- Mg2Li2S3 [R-3m]: r²SCAN+rVV10 enthalpy of formation -1.60 eV atom⁻¹
- WThLi2N4 [Pc]: r2SCAN meta-GGA bulk elastic modulus 70 GPa
- ScTlTe2 [R-3m]: r2SCAN meta-GGA ε_elec from r2SCAN 10.98
- CdV2O4 [I41/a]: r²SCAN+U ρ 5.59 g/cm³, signed distance to the hull of all other phases (positive above) -22 meV atom⁻¹ [measured: CdV2O4 (Fd-3m): density = 5500 kg/m³]
- HgCsSb [I4/mmm]: r2SCAN meta-GGA net magnetization 0.00 μB per atom
- Mg3Al2C2S2 [P-3m1]: r²SCAN+rVV10 net magnetization 0.00 μB per atom
- W2ReC3 [P-6m2], (20-23) surface: r2SCAN meta-GGA surface energy γ 3.66 J m-2
- (331)-oriented IrSi2 surface [Fm-3m]: r2SCAN meta-GGA E_vac − EF 4.94 eV
- cesium stannate (Cs2SnO3) [C2/m], (010) facet: r2SCAN meta-GGA surface energy γ 0.20 J m-2
- Pt5SbSe3 [Pc]: r2SCAN meta-GGA volume 19.4 Å3/atom
- ZrSe2S [P21/m], carriers: both: HSE06 hybrid DFT effective mass m* of electrons along the axis of smallest mass from the HSE06 hybrid functional 0.08 m_e, largest principal electron effective mass (HSE06) 3.95 m_e, assured DOS mass md* for electrons from HSE06 0.82 m_e, HSE06 Fermi surface complexity factor for electrons 6.4, assured HSE06 conduction-band complexity factor 6.4, smallest HSE06-calculated vertical energy difference between the electron band and the next band near the CB edge 0.16 eV
- Hg4K3RbSb4Te10Se2 [Pm]: r2SCAN meta-GGA ε_elec from r2SCAN 7.10
- Rh2Mg2B [Immm]: r2SCAN meta-GGA bulk elastic modulus 125 GPa
- NiLuC2 [Amm2]: r2SCAN meta-GGA volume 11.4 Å3/atom
- BiBa3N4 [Immm]: r2SCAN meta-GGA signed spin polarisation of the current (majority +, minority −) 0.00 %, minimum plasma frequency over all directions 0.43 eV, maximum plasma frequency over all directions 2.53 eV, ρλ product 40.1 10⁻¹⁶ Ω m², minimum ρλ over the transport axes 26.2 10⁻¹⁶ Ω m², ρ × λ (worst-case axis) 894.3 10⁻¹⁶ Ω m²
- NaCl-type potassium iodide: G0W0 with spin-orbit coupling calculated E_gap 6.27 eV [measured: band gap = 6.3 eV]
- Zr3Li4S8 [R-3m]: r2SCAN meta-GGA ρ 3.02 g/cm³, signed distance to the hull of all other phases (positive above) 36 meV atom⁻¹, atomisation energy per atom 4.84 eV atom⁻¹
- silica (SiO2) [P21]: r2SCAN meta-GGA enthalpy of formation -1.73 eV atom⁻¹ [measured: SiO2 (α quartz, P3121): formation enthalpy = -911 kJ/mol (298.15 K)]
- HgGeSe3 [C2221], wavelength: 470, thickness: 500, diameter: 20, bias: 1.2, gap: HSE06, bands: semilocal: a photodiode's simulation (drift-diffusion, with HSE06's gap and AMSET on r²SCAN's bands) photodiode cut-off frequency 25.46 GHz, quantum efficiency η at λ = 470 nm 100 %, bandwidth-efficiency product 25.46 GHz, photocurrent density at saturation 4615.3 A/cm²
- Ba122 (BaFe2As2) [I4/mmm]: r²SCAN+DMFT at 600 K with a fixed double counting sensitivity of the electrical resistivity to a factor-of-ten decrease in the assumed scattering rate 17 %, electronic contribution to the thermal conductivity of the paramagnetic phase at 600 K (DMFT) 5.8 W m⁻¹ K⁻¹
- MgK2H4 [I4/mmm], wavelength: 248, thickness: 2000, diameter: 50, bias: 3, gap: HSE06, bands: semilocal: a photodiode's simulation (drift-diffusion, with HSE06's gap and AMSET on r²SCAN's bands) photodiode cut-off frequency 12.17 GHz, quantum efficiency η at λ = 248 nm 100 %, bandwidth-efficiency product 12.12 GHz, photocurrent density at saturation 930.7 A/cm²
- HfTaC2 [P4/mmm]: r2SCAN meta-GGA enthalpy of formation -0.91 eV atom⁻¹
- silver bismuth telluride (AgBiTe2) [R3m]: r2SCAN meta-GGA calculated Eg^dir 0.76 eV [measured: AgBiTe2 (rocksalt (B1), Fm-3m): band gap = 0.3 eV]
- Nb4MgN4 [R-3m]: r2SCAN meta-GGA G 148 GPa, elastic modulus (E) 374 GPa